We ran r2SCAN with HSE06 band edges on interstitial F in HfZrO4 in P-1 (an ordered alloy) (remark: a lower state may be missing; the guest may have taken a host atom's site) and found that its most positive thermodynamically stable charge state is 3 e.

We ran HSE06 on Li at the Zn position in ordered Mg0.125Zn0.875Se in No. 216 (an ordered alloy, on the 4b site with 4 Se neighbours at a mean 2.47 Å) (remark: a charge may not be stable; not checked against measurements) and found that its most positive thermodynamically stable charge state is 1 e.

When Sn at the Sb position in ordered AlSb0.5As0.5 in No. 115 (an ordered alloy) is calculated with r2SCAN+rVV10 with HSE06 band edges (remark: this method missed its lab check), the most positive thermodynamically stable charge state is 1 e and the lowest stable charge state q is -1 e.

When Nb at the Ta position in ferroelectric LiTaO3 in No. 161 is calculated with HSE06 (remark: the carriers may be the host's own; a charge may not be stable; a further charge may be stable), the most positive thermodynamically stable charge state is 3 e.

We ran r2SCAN with HSE06 band edges on B at the O position in B-Ta2O5 (on the 8f site with 2 Ta neighbours at a mean 1.92 Å) (remark: a further charge may be stable) and found that its most positive thermodynamically stable charge state is 5 e.

When Re at the Zn position in Zn2SnO4 in No. 91 (on the 4a site with 6 O neighbours at a mean 2.13 Å) is calculated with r2SCAN with HSE06 band edges (remark: a further charge may be stable), the most positive thermodynamically stable charge state is 4 e and the lowest stable charge state q is 1 e.

We ran HSE06 on the Cr interstitial in Al7BN8 in No. 8 (an ordered alloy) (remark: a lower state may be missing; a further charge may be stable; this method missed its lab check) and found that its most positive thermodynamically stable charge state is 3 e and its lowest stable charge state q is -3 e.

We ran r2SCAN with HSE06 band edges on Li on Hf's site in HfO2 in Pca21 (remark: the carriers may be the host's own; a charge may not be stable) and found that its most positive thermodynamically stable charge state is 3 e.

When K at the Si position in HfSiO4 in No. 141 is calculated with DD-RSH-CAM, the most positive thermodynamically stable charge state is 3 e and the lowest stable charge state q is -3 e.

When Sr at the Al position in normal spinel MgAl2O4 is calculated with HSE06 (remark: a lower state may be missing; a further charge may be stable; not checked against measurements), the most positive thermodynamically stable charge state is 1 e and the lowest stable charge state q is -1 e.

When Si on Ba's site in rhombohedral BaTiO3 in R3m is calculated with HSE06 (remark: a charge may not be stable), the most positive thermodynamically stable charge state is 2 e and the lowest stable charge state q is -1 e.

When Rh at the In position in wurtzite InN is calculated with DD-RSH-CAM (remark: this method missed its lab check), the most positive thermodynamically stable charge state is 2 e and the lowest stable charge state q is 0.00 e.

When Ba at the As position in alpha-As2Se3 (on the 4e site with 3 Se neighbours at a mean 2.42 Å) is calculated with HSE06 (remark: not checked against measurements), the most positive thermodynamically stable charge state is 1 e and the lowest stable charge state q is -1 e.

When Rh at the Ga position in ordered Ga0.75Al0.25P in No. 215 (an ordered alloy) is calculated with r2SCAN with HSE06 band edges (remark: a charge may not be stable), the most positive thermodynamically stable charge state is 2 e and the lowest stable charge state q is -2 e.

We ran r2SCAN+rVV10 with HSE06 band edges on Cd on Bi's site in rhombohedral Bi2Te3 in R-3m (remark: this method missed its lab check) and found that its most positive thermodynamically stable charge state is 0.00 e and its lowest stable charge state q is -1 e.

When P at the S position in ordered GeSe0.75S0.25 in No. 2 (an ordered alloy) is calculated with r2SCAN+rVV10 with HSE06 band edges (remark: this method missed its lab check), the most positive thermodynamically stable charge state is 0.00 e and the lowest stable charge state q is -1 e.

When C at the Ga position in luzonite-type Ga0.75Al0.25As (an ordered alloy) is calculated with r2SCAN with HSE06 band edges (remark: this method missed its lab check), the most positive thermodynamically stable charge state is 1 e and the lowest stable charge state q is -1 e.

We ran r2SCAN with HSE06 band edges on Y at the Al position in rhombohedral LaAlO3 in No. 167 and found that its most positive thermodynamically stable charge state is 1 e and its lowest stable charge state q is 0.00 e.

When Si on O's site in rutile GeO2 in P42/mnm is calculated with HSE06 (remark: a further charge may be stable), the most positive thermodynamically stable charge state is 6 e.

When the Mn interstitial in 3R-InSe is calculated with r2SCAN+rVV10 with HSE06 band edges (remark: a lower state may be missing), the most positive thermodynamically stable charge state is 2 e and the lowest stable charge state q is 0.00 e.

When the As interstitial in ordered GeSe0.25S0.75 in No. 2 (an ordered alloy) is calculated with DD-RSH-CAM (remark: a lower state may be missing; a further charge may be stable; this method missed its lab check), the most positive thermodynamically stable charge state is 3 e and the lowest stable charge state q is -1 e.

When the Ag interstitial in zinc-blende InSb in No. 216 is calculated with r2SCAN+rVV10 with HSE06 band edges (remark: a lower state may be missing; this method missed its lab check), the most positive thermodynamically stable charge state is 1 e and the lowest stable charge state q is 0.00 e.

We ran r2SCAN+rVV10 with HSE06 band edges on Ce at the Mo position in 3R-MoS2 (remark: a lower state may be missing; not checked against measurements) and found that its most positive thermodynamically stable charge state is 0.00 e.

We ran HSE06 on Na at the Pb position in rock-salt PbSe (remark: this method missed its lab check) and found that its most positive thermodynamically stable charge state is 0.00 e and its lowest stable charge state q is -1 e.

We ran DD-RSH-CAM on Sr at the Ga position in ordered Ga0.875Al0.125As in No. 216 (an ordered alloy, on the 24g site with 4 As neighbours at a mean 2.46 Å) (remark: a further charge may be stable; this method missed its lab check) and found that its most positive thermodynamically stable charge state is 0.00 e and its lowest stable charge state q is -1 e.

We ran r2SCAN+rVV10 with HSE06 band edges on Pt at the Cd position in hexagonal CdS and found that its most positive thermodynamically stable charge state is 1 e and its lowest stable charge state q is -1 e.

When Er on In's site in ZnInGaO4 in R3m is calculated with DD-RSH-CAM (remark: the carriers may be the host's own; a charge may not be stable; a further charge may be stable), the most positive thermodynamically stable charge state is 1 e.

We ran HSE06 on the F interstitial in ordered AlSb0.75As0.25 in No. 215 (an ordered alloy) (remark: a lower state may be missing; a further charge may be stable; this method missed its lab check) and found that its most positive thermodynamically stable charge state is 1 e and its lowest stable charge state q is -1 e.

When Fe at the C position in Si2CN4 in No. 41 is calculated with r2SCAN with HSE06 band edges (remark: this method missed its lab check), the most positive thermodynamically stable charge state is 1 e.

When Br at the As position in cubic BAs in No. 216 is calculated with HSE06, the most positive thermodynamically stable charge state is 2 e and the lowest stable charge state q is 0.00 e.

We ran HSE06 on the Pd interstitial in rhombohedral YOF in No. 166 (remark: a further charge may be stable; a lower state may be missing; the carriers may be the host's own; a charge may not be stable; this method missed its lab check) and found that its most positive thermodynamically stable charge state is 4 e.

We ran r2SCAN with HSE06 band edges on the P interstitial in cubic La2O3 (remark: a lower state may be missing) and found that its most positive thermodynamically stable charge state is 5 e and its lowest stable charge state q is -3 e.